a vertical GaTe/MoSTe heterostructure of monolayers was studied in HSE06 with r2SCAN's spin-orbit shift, where its calculated band gap of MoSTe equals 1.490 eV and its calculated band gap of GaTe equals 2.105 eV.

Within HSE06 with r2SCAN's spin-orbit shift, a vertical HfS3/MoSi2N4 heterostructure of monolayers is found to have a calculated band gap of MoSi2N4 of 2.396 eV and a calculated band gap of HfS3 of 1.937 eV.

ZrSe2 on MoSeTe was studied in HSE06 with r2SCAN's spin-orbit shift (remark: unreliable, as it has next to no gap), where its calculated band gap of MoSeTe equals 1.592 eV and its calculated band gap of ZrSe2 equals 1.075 eV.

Within HSE06 with r2SCAN's spin-orbit shift, PdS2 on ZrSe2 is found to have a calculated band gap of ZrSe2 of 1.075 eV and a calculated band gap of PdS2 of 2.214 eV.

a vertical Mo0.75W0.25S2/MoSi2N4 heterostructure of monolayers was studied in HSE06 with r2SCAN's spin-orbit shift, where its calculated band gap of MoSi2N4 equals 2.396 eV and its calculated band gap of Mo0.75W0.25S2 equals 2.064 eV.

Within HSE06 with r2SCAN's spin-orbit shift, a vertical Mo0.5W0.5Te2/WSSe heterostructure of monolayers is found to have a calculated band gap of WSSe of 1.904 eV and a calculated band gap of Mo0.5W0.5Te2 of 1.286 eV.

Within HSE06 with r2SCAN's spin-orbit shift, a vertical In2Se3-tet/HfS3 heterostructure of monolayers is found to have a calculated band gap of HfS3 of 1.937 eV and a calculated band gap of In2Se3-tet of 1.504 eV.

Within HSE06 with r2SCAN's spin-orbit shift, a vertical PtTe2/PdSe2 heterostructure of monolayers is found to have a calculated band gap of PdSe2 of 2.252 eV and a calculated band gap of PtTe2 of 0.646 eV.

PtSSe on WSeS was studied in HSE06 with r2SCAN's spin-orbit shift, where its calculated band gap of WSeS equals 1.904 eV and its calculated band gap of PtSSe equals 2.111 eV.

Within HSE06 with r2SCAN's spin-orbit shift, a vertical WTeSe/GaS heterostructure of monolayers is found to have a calculated band gap of GaS of 3.297 eV and a calculated band gap of WTeSe of 1.493 eV.

Within HSE06 with r2SCAN's spin-orbit shift, a vertical HgI2/In2Se3-tet heterostructure of monolayers is found to have a calculated band gap of In2Se3-tet of 1.504 eV and a calculated band gap of HgI2 of 2.560 eV.

Within HSE06 with r2SCAN's spin-orbit shift, a vertical GaSe/ZrNBr heterostructure of monolayers is found to have a calculated band gap of ZrNBr of 2.579 eV and a calculated band gap of GaSe of 2.983 eV.